First-principles data

## SiO2 on Si(110), O atom (bonded to 2 Si at 1.60 to 1.68 Å with an angle of 124°; 3.2 Å from the defect's centre; 4.3 Å into the amorphous SiO2 from the interface) at a Si dangling bond (backed by two O and one Si) with added O (charge -1; 1.8 Å into the amorphous SiO2 from the interface) in a stack
HSE results
remark: one small model of the interface
IAO atomic charge of oxygen in the electronic ground state: -0.92 e

## amorphous Al2O3 on amorphous InGaZn4O7, O atom (bonded to 3 Zn at 1.96 to 2.07 Å and 1 In at 2.15 Å; 2.7 Å from the defect's centre; 2.8 Å into the amorphous InGaZn4O7 from the interface) at an O vacancy (charge 0; 2.2 Å into the amorphous InGaZn4O7 from the interface) in a stack
HSE results
remark: one small model of the interface
IAO atomic charge of oxygen in the electronic ground state: -1.27 e

## SiO₂ on a 4H-SiC(112̄0) substrate, O atom (bonded to 3 Si at 1.75 to 1.85 Å; 4.2 Å from the defect's centre; 0.6 Å into the amorphous SiO2 from the interface) at an O vacancy (charge +2; 1.7 Å into the amorphous SiO2 from the interface) in a stack
HSE results
remark: one small model of the interface; a bond of the stack has broken
IAO atomic charge of oxygen in the electronic ground state: -0.82 e

## a-ZrO₂ on a-Al₂O₃, O atom (bonded to 1 Al at 1.82 Å and 2 Zr at 2.09 to 2.11 Å; 2.4 Å from the defect's centre; at the interface) at an O vacancy (charge +1; spin moment 1 μB; 1.8 Å into the amorphous ZrO2 from the interface) in a stack
HSE results
remark: one small model of the interface
IAO atomic charge of oxygen in the electronic ground state: -0.83 e

## a-Al₂O₃ on a-In₃GaZn₂O₈, O atom (bonded to 1 Zn at 1.92 Å and 2 In at 2.03 to 2.12 Å; 2.9 Å from the defect's centre; 5.9 Å into the amorphous In3GaZn2O8 from the interface) at an O vacancy with added N (charge +1; 7.0 Å into the amorphous In3GaZn2O8 from the interface) in a stack
HSE results
remark: one small model of the interface; includes a wider rearrangement of the stack
IAO atomic charge of oxygen in the electronic ground state: -0.99 e